Simulation summary

Task: estimate the DFT-r2SCAN result for Ce6MnSi2S14 (P3).
Answer: energy above the convex hull 0.0 meV/atom, crystal binding energy relative to isolated atoms 5.31 eV atom⁻¹ and density 4.43 g/cm3

Q: What does DFT-r2SCAN give for TiPd14In (P4/mmm)?
A: The R(450 nm) is 64 %, the R(550 nm) is 67 %, the R(633 nm) is 70 % and the R(650 nm) is 70 %.

Task: estimate the r2SCAN+rVV10 result for C15H9F5N2O (P-1).
Answer: electron density-of-states effective mass 7.1 m₀, Nc at 300 K 4.7e+20 cm^-3, energy difference between the first and second conduction bands 0.05 eV, hole eff. mass 9.4 m₀, hole density-of-states effective mass 8.7 m₀ and effective valence band density of states (300 K) 6.5e+20 cm^-3

Task: estimate the r2SCAN+rVV10 result for Au(AsF6)2 (P-1).
Answer: stiffness coefficient c45 -4.5 GPa, stiffness coefficient c46 -2.0 GPa and stiffness coefficient c56 -1.1 GPa